Computed values

With DFT (PBEsol), we obtain for Sn2Ni2CuAg3 (Pm, #6) an atomic volume of 15.4 Å³ per atom.
Measurements on unstrained TiO2 (anatase, I41/amd) find a hole mass of 0.8 m_e. With GFN1-xTB (tight binding), we obtain for anatase titania (I41/amd, #141) (-0.8% equibiaxial strain in (100)) (remark: doubtful) a hole eff. mass (directional harmonic avg.) of 1.153 mₑ.
Calculations on GeC3O8 (C2, #5) (+1.5% equibiaxial strain in (001)) with MACE-MPA-0 (machine-learned potential) yield a strain-induced change in total energy of 1.782 meV/atom and a mean biaxial stress (tension positive) of 1.831 GPa.
Calculations on iridium(IV) sulfide (P42/mnm, #136) with DFT (PBE) yield an out-of-plane (c-axis) ρλ product of 9.915 10⁻¹⁶ Ω m².
Calculations on Ti2ZrBa3O9 (Pmm2, #25) (strained +1.12% in shear between [010] and [100]) with rigid-ion Morse (force field) (remark: doubtful) yield a strain-induced change in total energy of 0.581 meV/atom and a shearing stress of 1.230 GPa.
With DFT (PBE), we obtain for silicon carbide (P-6m2, #187) a density of states within about 0.2 eV of the Fermi energy of 0.294 states/eV per atom, an average electron speed at the Fermi level of 10.68 10⁵ m/s and an energy difference ΔE with respect to the P63mc phase of 1308 meV/atom.
With RPBE, we obtain for Nb2AsP (Imm2, #44) (-1% equibiaxial strain in (001)) (remark: doubtful) a density of states within about 0.2 eV of the Fermi energy of 0.208 states/eV per atom.
Calculations on Tm4NiCd (F-43m) with DFT (PBE) yield a formation energy per atom of -0.32 eV atom⁻¹.
Calculations on a 2D sheet of MoSSe (ΔL/L0 = +1.5% along the in-plane direction orthogonal to a shortest lattice vector, other dimensions clamped) with HSE06@PBE (remark: doubtful) yield an IP of 6.21 eV.
With DFT (PBEsol), we obtain for Al5InAs6 (P3m1, #156) (strained +1.2% in shear between [1-100] and [11-20]) a mean NN distance of 2.467 Å, a min. In–1NN distance of 2.561 Å and a distance from In to its farthest first-shell neighbor of 2.626 Å.
Calculations on Mn2LiN2F2 (Cm, #8) with DFT (PBE) (remark: not the ground state) yield a largest local spin magnetic moment μ_spin of 3.763 μ_B and a hole eff. mass (directional harmonic avg.) of 6.158 mₑ.
Calculations on PdTiSi2 (Pmc21, #26) (-1% equibiaxial strain in (100)) with DFT (PBEsol) yield an atomic volume of 14.4 Å³ per atom.